DFT results

| Compound | Symmetry | Case | Method | Remark | Formation energy [eV per atom] | expt. |
|---|---|---|---|---|---|---|
| Mg₂AgCd | Fm3̄m, #225 | - | SevenNet-0 (machine-learned potential) | - | -0.16 | - |
| Sc₅In₂N₇ | Immm, #71 | - | DFT-PBEsol | - | -1.41 | - |
| KRu₂S₆ | Fd3̄m, #227 | - | MACE-MPA-0 (machine-learned potential) | - | -0.19 | - |
| Al5P3As2 | R3m | - | TPSS | doubtful: it includes the strain energy of another functional's geometry | -0.58 | - |
| Au₂PbSnO₄ | P3̄m1, #164 | - | MACE-MPA-0 (machine-learned potential) | - | -0.84 | - |
| ZnTiCS | R3m | - | DFT (r2SCAN) | - | -0.29 | - |
| CdV2As2O10 | Fdd2 | - | PBE+U | - | -1.97 | - |
| SrPbHf₂O₆ | Pmm2, #25 | - | MACE-MPA-0 (machine-learned potential) | - | -3.13 | - |
| ordered GaP₀.₂Sb₀.₈ | I4̄, #82 | - | DFT-PBEsol | - | -0.16 | - |
| Cd₂Mg₂S₃Te | Pmmm, #47 | - | DFT (r2SCAN) | - | -0.97 | - |
| WGePt | I4mm, #107 | - | DFT-PBE | - | 0.28 | - |
| AuAg₇InSn | Pm, #6 | - | DFT (LDA) | doubtful: it includes the strain energy of another functional's geometry | 0.08 | - |
| rock-salt GeS | Fm-3m | - | WC | doubtful: it includes the strain energy of another functional's geometry | -0.29 | GeS (Pnma): formation enthalpy = -69 kJ/mol (298 K) |
| ordered InP₀.₈₇₅Sb₀.₁₂₅ | Cm, #8 | - | PBE+D3(BJ) | doubtful: it includes the strain energy of another functional's geometry | -0.16 | - |
| MgAl₃B₈ | C2/m, #12 | - | DFT (r2SCAN) | - | -0.11 | - |
| FeCoSn₂ | P2/m, #10 | - | DFT-PBE | doubtful: it includes the strain energy of another functional's geometry | -0.01 | - |
| ScAlO₃ | R3, #146 | R3 configuration, 71% heteroatomic pairs | DFT-PBE | doubtful: it includes the strain energy of another functional's geometry | -3.18 | - |
| La₂Ru₆InSi₃ | Pmm2, #25 | - | DFT-PBEsol | - | -0.43 | - |
| BN | P6̄m2, #187 | - | MS2 | - | 1.40 | BN (phase not stated): formation enthalpy = -60.7 kcal/mol (powder, 298 K, combustion calorimetry) |
| WAl₅ | P6₃22, #182 | - | MACE-MPA-0 (machine-learned potential) | - | -0.15 | - |
| Zn₂NBr | P3m1, #156 | - | DFT-PBE | - | -0.18 | - |
| SnGeSb2Te5 | Cm | - | DFT (r2SCAN) | - | -0.10 | - |
| GeSc2Te4 | R-3m | - | PET-MAD-S 1.6 (machine-learned potential) | - | -0.36 | - |
| In₃NPAs | P3m1, #156 | - | PET-OMAD-S (machine-learned potential) | - | 0.04 | - |
| NbBGe₂ | P3m1, #156 | - | DFT-PBEsol | - | 0.23 | - |
| In₂Al₂AsSb₃ | Imm2, #44 | - | PET-OMat-S (machine-learned potential) | - | 0.04 | - |
| NbMoN₂ | P6̄m2, #187 | - | DFT-PBE | - | -0.72 | - |
| CuInO2 | Pna21 | - | r2SCAN+rVV10 | doubtful: it includes the strain energy of another functional's geometry | -1.07 | - |
| RuZrN₂ | P6̄m2, #187 | - | DFT-PBEsol | - | -0.34 | - |
| HfCrN₂ | P6̄m2, #187 | - | DFT-PBEsol | doubtful | -0.93 | - |
| BiNbO₄ | P4̄m2, #115 | - | DFT-PBE | - | -1.89 | - |
| TaNbSiGe | Pmm2, #25 | - | DFT-PBEsol | - | -0.32 | - |